Computed values

trigonal BeZn₂S₃ [P3m1], (112̄0) surface plane, thickness t = 3.7 Å
functional: PBEsol
electron affinity: 3.0 eV

tetragonal Na₄OBr₂ [I4/mmm], (001) surface plane, thickness t = 7.3 Å
functional: PBE
electron affinity: 2.0 eV